FeGe2Ni2Y (space group No. 164) by r2SCAN meta-GGA => energy of formation -0.54 eV/atom
LuCoC (space group P21/c) by DFT (PBEsol) => shear modulus 36 GPa, Young's modulus 99 GPa
Al2MgSb4Sn (space group No. 121) by r2SCAN+rVV10 => volume 31.6 Å³/atom
Hg2Se (space group R-3m) by r2SCAN+rVV10 => energy of formation -0.08 eV/atom
Cu3O3Sc (space group No. 13) by r2SCAN meta-GGA => density 5.45 g/cm³, energy above competing phases 86 meV/atom, cohesive energy 5.08 eV/atom
AsPSr3 (space group No. 161) by r2SCAN meta-GGA => bulk modulus 35 GPa
Al5N3O3 (space group No. 25) by AFQMC on cohesion (against r2SCAN) => correction by AFQMC to the cohesive energy 0.01 eV per atom
Mo6S6Se2Ti (space group No. 148) by r2SCAN meta-GGA => density 5.93 g/cm³, energy above competing phases 92 meV/atom, cohesive energy 4.86 eV/atom, states at Fermi level 0.27 per eV per atom
Rh4Sc3Te4Ti (space group No. 215) by r2SCAN meta-GGA => largest atomic moment 0.90 μB, magnetisation 0.05 T, size of the spin polarisation at Fermi level 97 %, lead of parallel spins over the best other order 22 meV per magnetic atom
Mn2O9W2 (space group No. 15) by r2SCAN meta-GGA => gain of a spin spiral over the lowest collinear order 0.0 meV per magnetic atom, twist of the spin spiral 0 ° per nm, angle from collinear of the spiral's nearest spins that turn 0.00 °
InRhO2(OH)2 (space group Pm) by HSE06 hybrid DFT => calculated band gap 3.18 eV
Co9MnSi2Tm5Zr (space group No. 156), double counting: fixed, bands: pbesol, kelvin: 600 by PBEsol+DMFT at 600 K with a fixed double counting, paramagnetic (remark: 4f levels left out; 4f moments left out) => paramagnet's gap by DMFT 0.0 eV, mass enhancement by DMFT 1.69, electronic heat capacity coefficient γ by DMFT, per formula unit 77.9 mJ/(mol K²), lasting local moment by DMFT 1.80 μB, instantaneous local moment by DMFT 2.64 μB
botallackite (ClCu2H3O3) by HSE06 hybrid DFT => calculated least direct gap 3.78 eV
Ca2Ge2MnO12Sr2Ti (space group No. 1) by r2SCAN meta-GGA => largest atomic moment 2.44 μB, lead of parallel spins over the best other order -11 meV per magnetic atom
AgCuSe3 (space group No. 15) by PBEsol+DMFT at 600 K with a fixed double counting, paramagnetic => paramagnet's gap by DMFT 0.0 eV, mass enhancement by DMFT 1.00, electronic heat capacity coefficient γ by DMFT, per formula unit 4.6 mJ/(mol K²), largest instantaneous local moment along one axis by DMFT 0.33 μB, paramagnet's largest lasting local moment along one axis by DMFT 0.01 μB
Mn4Ir3Al4 (space group I4mm) by r2SCAN meta-GGA (remark: the magnetic order is undecided) => net moment 0.00 μB/atom